At the DFT-LDA level, low quartz (silicon(IV) oxide) (remark: doubtful: it includes the strain energy of another functional's geometry) shows a ΔE relative to P41212 of -25.87 meV per atom.
According to SevenNet-l3i5 (machine-learned potential), carbon dioxide in P6_422 has a ΔE relative to P41212 of 199.8 meV per atom.
At the SevenNet-l3i5 (machine-learned potential) level, β-SnF2 in P212121 shows a ΔE relative to P41212 of 0.00 meV per atom.
According to r2SCAN meta-GGA, tellurium(IV) oxide in P2_12_12_1 (remark: doubtful: it includes the strain energy of another functional's geometry) has a ΔE relative to P41212 of -1.02 meV per atom.